Computed values

Within r2SCAN+rVV10, C12H9GdN2O8 (#9) is found to have a K/G of 2.31, a vl of 4.15 km/s, a speed of sound (transverse waves) of 2.17 km/s, a Debye sound velocity vD of 2.43 km/s, a Debye temperature TD of 335 K and a κL,min of 1.0 W/m·K.